Rh_6 cluster adsorbed on a freestanding MoS₂ monolayer with a top-side S vacancy concentration of 1/16, unreacted with the surface by HSE06+D3(BJ)//r2SCAN+rVV10 (remark: the same calculation in r2SCAN+rVV10 missed its lab check; rests on an intact structure that is metastable against reacting with the surface; the program warned about an electronic state) => energy of the heaped or upright form less the flat-lying form -0.50 eV
cluster of 4 Sn atoms on a WSe₂ monolayer, unreacted with the surface by HSE06+D3(BJ)//r2SCAN+rVV10 (remark: the same calculation in r2SCAN+rVV10 missed its lab check; the flat form isn't level) => energy of the heaped or upright form less the flat-lying form 0.85 eV
Cu_2 on TiN(111) whose next N layer is fully replaced by O, unreacted with the surface by DFT (PBEsol) (remark: the same calculation in r2SCAN+rVV10 missed its lab check; an idealized termination) => energy of the heaped or upright form less the flat-lying form 0.21 eV
Mo_2 cluster on α-cristobalite SiO₂(101) (4.9 Si-H/nm²), unreacted with the surface by DFT (PBEsol) (remark: the same calculation in r2SCAN+rVV10 missed its lab check; rests on an intact structure that is metastable against reacting with the surface) => energy of the heaped or upright form less the flat-lying form -0.09 eV
Al_3/Si(100)-p(2×2), clean, asymmetric dimers, unreacted with the surface by DFT (PBEsol) (remark: the same calculation in r2SCAN+rVV10 missed its lab check) => energy of the heaped or upright form less the flat-lying form 2.08 eV